According to HSE06 ΔSCF on r2SCAN geometries, a Ga atom (neighbours O at 1.82, 1.84, 1.85 and 1.88 Å; nearest metal In at 3.09 Å) in amorphous In-Ga-Zn oxide (In:Ga:Zn = 4:1:1) (defect-free, quenched sample 5) (remark: not checked against measurements; a learned potential made the glass) has an E$_B$(Ga 2p) − ⟨E$_B$(Ga 2p, defect-free film)⟩ of 0.08 eV.
At the HSE06 ΔSCF on r2SCAN geometries level, a defect pair of Ga incorporated on the Al sublattice and Si incorporated on the Al sublattice in w-AlN (charge -1, atom: Ga with 4 N at 2.08 to 2.62 Å, part of the defect) (remark: such values missed their lab check, which had only other elements) shows a Ga 2p core-level binding energy shift relative to substitutional Ga on the Al site in charge state 0 of -1.47 eV.